Computed values

formula & system & method & remark & infrared intensity (per cell, summed over both in-plane directions) [km/mol] \\
\hline
a-SiO₂ (4.1 OH/nm²) & band of the Hf-Cl stretch of Cl bonded to Hf (mixed with the torsion of OH bonded to Si; one mode per cell) at the reacting site after the step O-H* + HfCl4 → O-HfCl3* + HCl, 1.5 nm² per periodic cell & DFT-PBEsol & not checked against measurements; one small patch, and a learned potential made the glass; the product may have lower forms; rough, from few k-points & 59 \\